DFT results

Formula & Space group & Functional & Result \\
\hline
trigonal NaHSe & #151 & r2SCAN & shear modulus 5.8 GPa; Young's modulus 15 GPa \\
orthorhombic Li$_3$MoO$_4$(O$_2$) & #36 & r2SCAN & density 2.44 g/cm³; energy above competing phases 82 meV/atom; cohesive energy 4.62 eV/atom \\
monoclinic Rb$_2$Pb$_2$O$_5$ & #12 & HSE06 & computed least direct gap 1.83 eV \\
tetragonal Na$_2$ZnH$_4$ & #114 & r2SCAN & volume 14.8 Å³/atom \\
KAg2BS3 & Cmc21 & r²SCAN+rVV10 & net magnetic moment 0.00 μB/atom \\
monoclinic Li$_5$NiO$_4$ & #12 & r2SCAN & volume 8.0 Å³/atom \\
orthorhombic Nb$_2$BN & #63 & PBE & formation energy -0.95 eV/atom \\
rhombohedral BaFeBe$_2$H$_8$ & #166 & r2SCAN & net magnetic moment 0.00 μB/atom \\
orthorhombic ScTiV$_2$B$_6$ & #38 & r2SCAN & bulk modulus 248 GPa \\
rhombohedral Ac$_8$Co$_7$TeO$_{24}$ & #148 & r²SCAN+U & net magnetic moment 0.42 μB/atom \\
orthorhombic Li$_3$CaF$_5$ & #63 & r2SCAN & shear modulus 41 GPa; Young's modulus 103 GPa \\
rhombohedral Mg$_5$PdO$_4$ & #166 & PBE & volume 11.1 Å³/atom \\
GdLuSc2Al4 & Pmmm & r2SCAN & density 5.27 g/cm³; energy above competing phases 33 meV/atom; cohesive energy 4.28 eV/atom; states at Fermi level 0.36 per eV per atom \\
Rb2HgMnCl6 & Fm-3m & r2SCAN & computed least direct gap 0.65 eV \\
monoclinic LiBiS$_2$ & #10 & PBE & net magnetic moment 0.00 μB/atom \\
Ruddlesden-Popper Sr$_3$Co$_2$O$_7$ & - & r2SCAN & computed band gap 0.00 eV \\